{"compound": "NaMnTe2", "space_group": "Pc", "method": "r2SCAN meta-GGA", "E_f [eV atom⁻¹]": -0.6}
{"compound": "CaGaB2O5(OH)", "space_group": "Pna2_1", "method": "r2SCAN meta-GGA", "remark": "or more", "maximum eigenvalue of the hole effective-mass tensor [m0]": 50}
{"compound": "Ba3Ta4O12 (barium tantalum oxide)", "space_group": "Im-3m", "method": "r2SCAN meta-GGA", "bulk modulus B_0 [GPa]": 204}
{"compound": "intermetallic CrNi", "space_group": "P4/mmm", "system": "(1 1 2) facet", "method": "r2SCAN meta-GGA", "surface energy [J m-2]": 2.5}
{"compound": "KInGaAlS4", "space_group": "C2/c", "method": "HSEsol", "calculated smallest direct gap [eV]": 2.35, "D_calc [g/cc]": 3.23, "energy above the lowest-energy combination of other phases [meV atom⁻¹]": 39}
{"compound": "Ti3O5 (titanium oxide)", "space_group": "C2/m", "system": "wavelength: 555, thickness: 200", "method": "r2SCAN, from the optical spectrum", "conduction-electron plasma energy [eV]": 1.03}
{"compound": "Ti(NH3)2(CH4)F4·H2O", "space_group": "P1", "system": "gap: G0W0", "method": "G0W0 from r2SCAN", "calculated G0W0 direct quasiparticle gap [eV]": 8.28}
{"compound": "Na2MgGeTe4", "space_group": "I-4", "method": "Meep, on r2SCAN+rVV10 with the gap of HSE06", "ER of the wire-grid polarizer (WGP) at 248 nm [dB]": 48.5, "optical transmission through the wire-grid polarizer (WGP) at 248 nm [%]": 42}